{"formula": "PtNi₃ intermetallic", "sg": "I4/mmm, No. 139", "case": "(100) slab, 5.4 Å film", "xc": "SevenNet-l3i5 (machine-learned potential)", "surface formation energy [J/m²]": 2.3}
{"formula": "yttrium scandium indium nitride (Y₃Sc₂InN₆)", "sg": "Cmmm, No. 65", "case": "(010) slab, 7.1 Å film", "xc": "SevenNet-0 (machine-learned potential)", "surface formation energy [J/m²]": 1.0}
{"formula": "body-centered tetragonal Sn", "sg": "I4/mmm, No. 139", "case": "(101) slab, 7.7 Å film", "xc": "r2SCAN+SOC", "surface formation energy [J/m²]": 0.3, "experiment": "Sn (phase not stated): mean surface energy = 0.685 J/m² (at high temperature, zero creep)"}
{"formula": "magnesium mercury telluride (MgHg₂Te₃)", "sg": "Imm2, No. 44", "case": "(100) slab, 9.2 Å film", "xc": "DFT-LDA", "remark": "doubtful: it includes the strain energy of another functional's geometry", "surface formation energy [J/m²]": 0.3}
{"formula": "Zr2ZnAl", "sg": "Amm2", "case": "(010) surface, 6.7 Å film", "xc": "r2SCAN meta-GGA", "surface formation energy [J/m²]": 1.8}
{"formula": "magnesium zinc nitride (Mg₂ZnN₂)", "sg": "I4/mmm, No. 139", "case": "(110) slab, 11.1 Å film", "xc": "PET-OMat-S+D3(BJ) (machine-learned potential)", "surface formation energy [J/m²]": 1.0}
{"formula": "Ba₃Sn₂ intermetallic", "sg": "P4₃2₁2, No. 96", "case": "(100) slab, 13.1 Å film", "xc": "vdW-DF3-opt1", "remark": "doubtful: it includes the strain energy of another functional's geometry", "surface formation energy [J/m²]": 0.7}
{"formula": "Pt₂AgGa₂ intermetallic", "sg": "P4/mbm, No. 127", "case": "(100) slab, 3.7 Å film", "xc": "HSE06 hybrid DFT", "remark": "doubtful: it includes the strain energy of another functional's geometry", "surface formation energy [J/m²]": 1.5}
{"formula": "Cu2PS4", "sg": "I-42m", "case": "(101) surface, 13.8 Å film", "xc": "MACE-MPA-0 (machine-learned potential)", "surface formation energy [J/m²]": 0.2}
{"formula": "Ir3Zn", "sg": "I4/mmm", "case": "(100) surface, 5.7 Å film", "xc": "r2SCAN meta-GGA", "surface formation energy [J/m²]": 2.7}
{"formula": "Sc₄PtNi₂Au intermetallic", "sg": "R-3m, No. 166", "case": "(10-10) slab, 6.6 Å film", "xc": "SevenNet-0 (machine-learned potential)", "surface formation energy [J/m²]": 1.1}
{"formula": "Hf4ZrCu", "sg": "P4/mmm", "case": "(101) surface, 12.1 Å film", "xc": "r2SCAN meta-GGA", "surface formation energy [J/m²]": 2.1}
{"formula": "In₂Ga₂BAs₅", "sg": "R3m, No. 160", "case": "(11-20) slab, 6.0 Å film", "xc": "r2SCAN meta-GGA", "surface formation energy [J/m²]": 0.4}
{"formula": "CsIF", "sg": "I4/mmm, No. 139", "case": "(001) slab, 10.5 Å film", "xc": "GGA-PBEsol", "surface formation energy [J/m²]": 1.0}
{"formula": "yttrium scandium gallium nitride (Y₂ScGaN₄)", "sg": "C2/m, No. 12", "case": "(010) slab, 4.9 Å film", "xc": "GGA-PBEsol", "surface formation energy [J/m²]": 2.6}
{"formula": "Sc₂RuPd intermetallic", "sg": "P4/mmm, No. 123", "case": "(110) slab, 4.6 Å film", "xc": "r2SCAN meta-GGA", "surface formation energy [J/m²]": 1.7}